When AlLiNi3O5 in Cm is calculated with r2SCAN+U, the volume per atom is 9 Å³/atom.